Compound, Case, Theory, Remark, Energy relative to AbA BaB stacking [meV per unit cell], Interlayer spacing between the facing atomic planes [Å], Electrostatic potential step (vacuum above minus below) [mV]
bilayer of H-MoSeTe (Se-Mo-Te from the bottom) midway between AbA BaB and AbA CbC stacking, "stacking listed bottom to top, anions in uppercase", LDA, not checked against measurements, 40.69, 3.360, 1239.4